{"compound": "(101) face of alpha-cristobalite SiO2 carrying 4.9 hydroxyls per square nanometre as single silanols", "system": "C atom (in a molecule with no bond to the surface; bonded to 3 H and N) of intact adsorbed HNEtMe, coverage 0.61 per nm²", "method": "r2SCAN ΔSCF on r2SCAN+rVV10 geometries", "remark": "not checked against measurements; at best metastable, as a reacted form is lower", "core-level C 1s binding-energy shift (relative to C bonded to 3 H and N in gaseous HNEtMe) [eV]": 0.37, "initial-state part of the C 1s shift (relative to C bonded to 3 H and N in gaseous HNEtMe) [eV]": 1.02, "final-state (screening) part of the C 1s shift (relative to C bonded to 3 H and N in gaseous HNEtMe) [eV]": -0.65}